DFT results

DFT-r2SCAN predicts that ScZrGa (I4mm, #107) has a wavelength (dip in reflectance) of 600 nm and a reflectance (dip in reflectance) of 53 %.
r2SCAN+rVV10 predicts that WMoSe4 (P-3m1) has a nearest neighbours (Mo–Se) of 2.53 Å and a nearest neighbours (W–Se) of 2.53 Å.
DFT-r2SCAN gives Sr3Tc2O7 (I4/mmm, #139) an electron effective mass of 1.70 electron masses.
DFT-r2SCAN predicts that LaY2Mg3 (P4/mmm) has a shear modulus of 18.4 GPa, a Young's modulus of 47.5 GPa, a Poisson ratio of 0.29, a density of 3.72 g/cm³, a hydrostatic bulk modulus of 38.0 GPa and a universal anisotropy index of 4.9.
DFT-r2SCAN predicts that Sc4PdAl3 (P4/mmm, #123) has a plasma frequency of 3.25 eV, a rms Fermi velocity of 4.57 ×10⁵ m/s, a resistivity times mean free path of 22.0 ×10⁻¹⁶ Ω m², a lowest plasma frequency of 2.35 eV, a highest plasma frequency of 3.62 eV and a resistivity times mean free path along best axis of 18.2 ×10⁻¹⁶ Ω m².
DFT-r2SCAN predicts that Lu2TlC (P63/mmc) has an interband ε2 (0.5 eV) of 18, an interband ε2 (0.75 eV) of 19, an interband ε2 (1 eV) of 20, an interband ε2 (1.25 eV) of 17, an interband ε2 (1.5 eV) of 18 and an interband ε2 (2 eV) of 11.
DFT-r2SCAN predicts that CaPd2GaGe (P4/nmm, #129) has a plasma frequency of 5.51 eV, a rms Fermi velocity of 6.58 ×10⁵ m/s, a resistivity times mean free path of 11.0 ×10⁻¹⁶ Ω m², a lowest plasma frequency of 4.68 eV, a highest plasma frequency of 5.89 eV and a resistivity times mean free path along best axis of 9.26 ×10⁻¹⁶ Ω m².
DFT-r2SCAN gives Zr2PN (P63/mmc) a mean Bader basin volume (Zr) of 12.7 Å³, a mean Bader basin volume (P) of 21.9 Å³ and a mean Bader basin volume (N) of 13.3 Å³.
DFT-r2SCAN predicts that CaGa3Al4 (P4/mmm, #123) (remark: metallic, and in good metals electrons carry most of the heat) has an electronic thermal conductivity by Wiedemann Franz at 300 K of 38 W/(m K), a bulk over shear modulus of 1.88, a longitudinal sound speed of 5.46 km/s, a transverse sound speed of 3.04 km/s, a mean sound speed of 3.39 km/s, a Debye temperature of 375 K and a minimum lattice thermal conductivity of 0.89 W/(m K).
DFT-r2SCAN predicts that Pd12Sn3Te (P4/mmm, #123) has a width of hyperbolic range of 0.00 eV and a mean interband ε2 from 800 to 2500 nm of 44.
DFT-r2SCAN gives Rb2SrCdF6 (Fm-3m) a volume of 19.0 Å³ per atom.
DFT-r2SCAN gives CrIr8 (I4/mmm, #139) a states at the Fermi level of 0.78 per eV per atom.
r2SCAN+rVV10 gives Cs2AuHI6 (I4/mmm, #139) an electron effective mass of 0.75 electron masses.
DFT-r2SCAN gives Sr4Zn2AlSi5 (P-6m2, #187) an interband ε2 (0.5 eV) of 15, an interband ε2 (0.75 eV) of 8.2, an interband ε2 (1 eV) of 8.2, an interband ε2 (1.25 eV) of 13, an interband ε2 (1.5 eV) of 12 and an interband ε2 (2 eV) of 8.7.
r2SCAN+rVV10 predicts that Cu3InTiTe4 (P21/m, #11) has an electron mass (at 20° from [10−1]) of 0.48 m_e, an electron mass (at 10° from [101]) of 0.70 m_e and an electron mass (along b) of 0.80 m_e.
DFT-r2SCAN gives CaAg4ZnGa2 (R-3m, #166) a volume of 19.0 Å³ per atom.
r2SCAN shifted to the HSE06 gap gives RbBi(SeO4)2 (P-3, #147) a refractive index at 589 nm (across c) of 1.79 and a refractive index at 589 nm (along c) of 1.84.
DFT-r2SCAN predicts that PbZr3O4F6 (Fm-3m) has an electron effective mass of 1.50 electron masses.
DFT-r2SCAN gives TaRhGa (P63/mmc, #194) a colour CIELAB (L*) of 79, a colour CIELAB (a*) of 1, a colour CIELAB (b*) of -1 and a colour CIELAB (C*) of 2.
r2SCAN+rVV10 shifted to the HSE06 gap gives BaSn2S5 (Pccn, #56) a computed onset above band gap of 0.25 eV, an onset of direct absorption at 10 per μm of 2.93 eV, a direct absorption at 589 nm of 0.00 per μm and an efficiency of an ideal solar cell 0.5 μm thick by direct absorption of 8.1 %.
r2SCAN with spin–orbit coupling predicts that AlNb3(PO4)6 (R3, #146) has a valence spin splitting of 0.00 meV, a conduction spin splitting of 4 meV and a conduction spin splitting coefficient α of 0.05 eV Å.
DFT-r2SCAN gives Sc3MgHf2 (P4/mmm, #123) a plasma frequency of 2.93 eV, a rms Fermi velocity of 2.73 ×10⁵ m/s, a resistivity times mean free path of 17.4 ×10⁻¹⁶ Ω m², a lowest plasma frequency of 1.72 eV, a highest plasma frequency of 3.37 eV and a resistivity times mean free path along best axis of 13.3 ×10⁻¹⁶ Ω m².
r2SCAN+rVV10 predicts that CsK2LaI6 (R3, #146) has a mean Bader charge (Cs) of 0.84 e, a mean Bader charge (K) of 0.83 e, a mean Bader charge (La) of 1.91 e and a mean Bader charge (I) of -0.73 e.
DFT-r2SCAN gives C14H8AgN3O3 (P-1, #2) a r2SCAN gap without the coupling of 1.75 eV.
DFT-r2SCAN gives BiMgO3 (Pnma, #62) a resistivity times mean free path along worst axis of 155 ×10⁻¹⁶ Ω m².
DFT-r2SCAN predicts that La3Ni2 (C2/m, #12) has a mean Bader basin volume (La) of 28.3 Å³ and a mean Bader basin volume (Ni) of 22.7 Å³.
DFT-r2SCAN predicts that BaSr2LaRh (P4/mmm, #123) has an electrons per atom (filled shells, Rh 4d) of 8.7 and a band centre from the Fermi level (filled shells, Rh 4d) of -2.20 eV.
DFT-r2SCAN gives HfCu2As2 (P-3m1, #164) an elastic constant (C11) of 205 GPa, an elastic constant (C12) of 83.5 GPa, an elastic constant (C13) of 81.2 GPa, an elastic constant (C33) of 186 GPa, an elastic constant (C44) of 37.3 GPa and an elastic constant (C14) of 13.3 GPa.
DFT-r2SCAN predicts that full-Heusler Rh2HfIn has a computed band gap with spin-orbit coupling of 0.00 eV.
DFT-r2SCAN predicts that MgHf (P4/nmm, #129) has a shear modulus of 39.8 GPa, a Young's modulus of 99.0 GPa, a Poisson ratio of 0.24, a density of 7.49 g/cm³, a hydrostatic bulk modulus of 64.3 GPa and a universal anisotropy index of 3.6.
DFT-r2SCAN predicts that Rh2ZnGa2 (P4/mbm, #127) has a states at the Fermi level per eV per atom of its element (Rh 4d) of 0.45, a states at the Fermi level per eV per atom of its element (Zn 3d) of 0.009, a states at the Fermi level per eV per atom of its element (Ga 4s) of 0.025 and a states at the Fermi level per eV per atom of its element (Ga 4p) of 0.27.
r2SCAN+U gives PbNi(SO4)2 (C2/m, #12) an electron mass (at 2° from [10−1]) of 3.2 m_e and an electron mass (along b) of 10 m_e.